Calculated properties

TPSS predicts that Ba2ZrTiO6 (Fm-3m) (remark: doubtful) has a directional harmonic mean hole mass ⟨1/m_h*⟩⁻¹ of 1.214 m0.
TPSS gives rock-salt europium monosulfide (+1.6% [111] uniaxial strain, lateral dimensions fixed) (remark: doubtful) a DOS near E_F (about ±0.2 eV) of 0.814 states/eV per atom and an electron spin polarization in an energy window around E_F of 83.77 %.
PBE+D3(BJ) gives trigonal Te (P3121) (+0.8% biaxial strain in the (0001) plane) a minimum optical phonon frequency ω_min at the Γ point (imaginary modes negative) of 81.73 cm-1.
PBE0@PBE predicts that GaAl2P3 (C222, orthorhombic) (-2% isotropic strain within the (010) plane) has a theoretical band gap of 2.7 eV.
LDA gives Sn3CdO4 (Cm, monoclinic) a theoretical band gap of 0.8 eV.
r²SCAN predicts that Au2P3 (C2/m, monoclinic) (uniaxial [001] strain of +4.5%) has a longest P bond length in the first coordination shell of 2.357 Å and a strain averaged over the two transverse directions of -1.444 %.
GGA-PBE predicts that NaFeN (P63mc, hexagonal) (biaxially strained by +1% in the (10-10) plane, cell otherwise fixed) has a theoretical minimum vertical band gap of 0.662 eV.
optB86b-vdW predicts that SnBiSbSe4 (R3m, rhombohedral) has a formation energy of -0.4 eV atom⁻¹.
GGA-PBEsol gives GaAl2F9 (P4/mmm) (remark: doubtful) an a of 3.665 Å, a c of 10.98 Å and a nearest-neighbor distance averaged over all atoms of 1.817 Å.
r²SCAN predicts that FeP2S4 (Pnma, orthorhombic) (P = 3 GPa) (remark: doubtful) has an a of 10.43 Å, a lattice parameter b of 3.330 Å, a c of 13.46 Å, a density of 3.496 g cm⁻³, a nearest-neighbor distance averaged over all atoms of 2.169 Å and a d_avg (P site to first-shell neighbours) of 2.622 Å.
TPSS gives CsCl-type LiAu (Pm-3m) a theoretical band gap of 0.0 eV.
PET-OMat-S (machine-learned potential) gives BaCaMn2O6 (P4/mmm, tetragonal) (biaxially strained by +1.5% in the (001) plane, cell otherwise fixed) (remark: not the ground state) a ΔE vs. the undeformed cell of 4.437 meV atom⁻¹ and a mean in-plane normal stress in the tension-positive convention of 3.803 GPa.
r2SCAN+D3(BJ) predicts that Sb2O3 (Fd-3m) has a CBM effective mass of 0.56 m0.
rev-vdW-DF2 predicts that WMoS3Se (P3m1) (-1% biaxial strain in the (0001) plane) has a theoretical band gap of 0.9 eV.
PBE+U predicts that ZnMn3O7 (R-3, rhombohedral) has a formation energy of -1.8 eV atom⁻¹.
LDA gives VPtSe2Te2 (P3m1, trigonal) a DOS near E_F (about ±0.2 eV) of 0.533 states/eV per atom, an electron spin polarization in an energy window around E_F of 71.56 % and a maximum spin magnetic moment on a single atom of 1.410 Bohr magnetons.